First-principles data

- ZrTiSn2 [Pmn21]: PBEsol density of states N(E) averaged over approximately EF ± 0.2 eV 0.388 states/eV per atom
- CsCl-type MgY: WC density of states N(E) averaged over approximately EF ± 0.2 eV 1.242 states/eV per atom, mean Fermi velocity ⟨vF⟩ 2.912 10⁵ m/s
- RbFePBr [Cc], +2% [001] uniaxial strain: PBE (remark: doubtful) density of states N(E) averaged over approximately EF ± 0.2 eV 0.702 states/eV per atom, strain energy per atom 2.411 meV per atom, uniaxial tensile stress (negative in compression) 1.313 GPa
- HNiO2 [Cmcm]: SCAN density of states N(E) averaged over approximately EF ± 0.2 eV 0.245 states/eV per atom